DFT results

When the reaction Hf(NMe2)4 → C8H23HfN4* + H* (by C-H scission; Hf(NMe2)4 = tetrakis(dimethylamido)hafnium) at a full inhibitor layer of methanesulfonic acid (bound by MeSO3H → CH3SO3* + ½ H2; 5.7 per nm²), less one molecule per cell, on pristine Ru(0001) (at a gas pressure of 10 Pa, in a 1.57 nm² simulation cell) is calculated with transition-state theory on rev-vdW-DF2//r2SCAN+rVV10 (remark: not checked against measurements; a product has no bond to the surface, and might desorb; assumes that the H is carried off; the inhibitors move aside, over an unknown barrier; with estimated vibrations), the log10 of the net rate per site in s⁻¹ at 150 °C, ignoring competing reactions is -1.3, the log10 of the net rate per site in s⁻¹ at 250 °C, ignoring competing reactions is -2.4 and the log10 of the net rate per site in s⁻¹ at 350 °C, ignoring competing reactions is -3.0.
We ran transition-state theory on r2SCAN+rVV10 on (cyclopentadienyl)tris(dimethylamido)hafnium adsorbed on a full inhibitor layer of butyltrihydroxysilane (bound by Si(nBu)(OH)3 + OH* → SiC4H11O3* + H2O; 4.2 per nm²) on amorphous HfO2 with 6.7 OH per 100 Å² of surface (at a gas pressure of 10 Pa, in a 1.19 nm² simulation cell) (remark: not checked against measurements; one patch of a glass that a learned potential made; the reference layer relaxed to a lower form; with estimated vibrations) and found that its lg θeq for molecular adsorption at 250 °C, with no reactions considered is -8.5.
When a C interstitial in alpha-Si3N4 [P31c] is calculated with r2SCAN, the QTAIM charge of the C atom with the defect in the +4 charge state is 1.31 e, the QTAIM charge of the C atom with the defect in the +2 charge state is 0.45 e, the QTAIM charge of the C atom with the defect in the +1 charge state is -0.28 e, the QTAIM charge of the C atom with the defect in the 0 charge state is -0.63 e and the QTAIM charge of the C atom with the defect in the -2 charge state is -2.03 e.
We ran r2SCAN on a Zn atom (neighbours O at 1.90, 1.99 and 2.12 Å; nearest metal In at 2.96 Å; 2.27 Å from the defect) at an O vacancy (charge +1; the missing O was bonded to 1 In and 3 Zn; nearest metals In at 1.9 Å, Zn at 2.3 Å, Zn at 2.3 Å, Zn at 2.5 Å and Ga at 3.8 Å) in low-density a-InGaZnO4 model with ρ = 5.24 g·cm⁻³ (remark: not checked against measurements; a learned potential made the glass; the isotropic part lacks core polarization; this form is never the stable one in HSE06) and found that its A_iso(⁶⁷Zn) is 99.0 MHz, its principal value of A(⁶⁷Zn) with the smallest magnitude is 93.0 MHz, its ⁶⁷Zn hyperfine coupling Ayy (intermediate-magnitude principal value) is 95.0 MHz and its principal value of A(⁶⁷Zn) with the largest magnitude is 107 MHz.
When a Ga atom (bonded to 4 O; to 5 O without the defect; 2.37 Å from the defect) at an O vacancy (charge +2; the missing O was bonded to 4 Ga; nearest metals Ga at 1.9 Å, Ga at 2.1 Å, Ga at 2.2 Å, Ga at 2.4 Å and Ga at 3.6 Å) in a-GaZnO (Ga:Zn = 5:1) is calculated with r2SCAN (remark: not checked against measurements; a learned potential made the glass; without the cell's charged background, about 0.2 eV higher per unit of positive charge; with the core hole its sign may differ), the Ga 1s binding energy shift in the initial-state approximation, relative to the Ga mean in the pristine film is 0.49 eV and the initial-state Ga 1s core-level binding energy shift relative to the same atom in the defect-free structure is 0.30 eV.
When an O atom (in C4H12NO3Si; bonded to H and O; donating an H bond to O) of the adsorbed product of the step O-SiMe2(NMe2)* + O3 → O-SiMe(NMe2)(CH2-OOOH)* (earlier: SiMe2(NMe2)2 binds at O-H and loses NMe2 as HNMe2) on α-cristobalite SiO2(101) with 4.9 single silanols per nm² (coverage 0.61 per nm²) is calculated with PBEsol ΔSCF on r2SCAN+rVV10 geometries (remark: its lab check passed, but had no case like this; the product may have lower forms; less sure, as electrons probably drifted into a level that the hole pulls down), the O 1s BE (vs. E_vac of the adsorbate-free surface, one-point calibration to experiment) is 539.46 eV and the O 1s BE shift from the substrate signal is 1.52 eV.
When the aqueous cleavage of the Ge-Ge bond of Ge(GeH3)(OH)2-GeH3 (a cluster model of germanium) by H3PO4 (3 further explicit waters, etchant at 1 mol/L, an alternative to the lowest path found, direct path with no adduct) is calculated with ωB97M-V/SMD//B3LYP-D4 (remark: this method missed its lab check; ωB97M-V's barriers for Ge and SiGe are far above those from measured etch rates), the ΔG‡(25 °C, largest rise from reactants or any earlier minimum) is 143.7 kJ mol⁻¹.
When an O atom (bonded to C) of intact adsorbed CO2 on bare NiSi(010), in the setting Pnma, whose b is the shortest axis (coverage 0.89 per nm²) is calculated with r2SCAN ΔSCF on r2SCAN+rVV10 geometries (remark: its lab check passed, but had no case like this; the thin slab distorts; the surface is metastable, as it has a lower form), the O 1s core-electron binding energy (CEBE) from EF on a scale anchored to one measured line is 530.58 eV.
We ran r2SCAN+rVV10 on the etch step (*NH)2(*O)Si(OH) + HF(g) → (*NH)2(*O)SiF + H2O(g) (HF replacing OH) on amorphous Si2N2O with 1.7 NH2, 3.4 OH and 3.4 NH per nm² (at the Si that starts bonded to O at 1.62, O at 1.66, N at 1.70 and N at 1.73 Å, whose 1.62 Å bond breaks, 1.18 nm² cell) (remark: this method missed its lab check on barriers; its edge-sharing tetrahedra may be unusually reactive; one patch of a glass that a learned potential made; one site of one small amorphous model; the surface is metastable, as it has a lower form) and found that its activation barrier relative to the adsorbed reactants is 1.27 eV, its transition-state energy relative to the separated reactants is 0.60 eV and its E(TS) − E(adsorbed products) is 1.33 eV.
When substitutional Mo on the Si site 3.5 Å below the Ni-terminated δ-Ni2Si(100) surface (cell edges b₀ < a₀ < c₀) is calculated with rev-vdW-DF2 (remark: this method missed its lab check on pure metals; the clean slab may be magnetic; metastable, as a structure with a displaced host atom lies lower), the substitutional formation energy E_form (Mo supplied by solid molybdenum, Si removed to solid silicon) is 2.66 eV.
We ran r2SCAN on S substituting for Si at the coincidence interface of C54 TiSi2(001) with Si-terminated 3C-SiC(111) (one solute atom per 0.59 nm², matched at 3:7 surface cells, rotated by 10.7°, SiC strained by 1.6% and 1%, with a the shortest axis and c the longest) (remark: not checked against measurements; an idealized interface, with no sites tried inside the SiC) and found that its free-surface segregation energy (substitutional, bulk TiSi2 reference, solute on the TiSi2 fracture face, negative = binding) is -1.70 eV.
We ran LAK on r2SCAN geometries on a Zn atom (bonded to 4 O; 3.87 Å from the defect) at interstitial H (charge +1; as a hydroxyl; nearest metals Zn at 2.4 Å, In at 2.5 Å, Zn at 2.6 Å, In at 2.7 Å and Zn at 2.7 Å) in a-InZnO (In:Zn = 1:1) (remark: such values missed their lab check; a learned potential made the glass; includes a lasting rearrangement of the glass) and found that its QCC C_Q for Zn-67 is -13.4 MHz.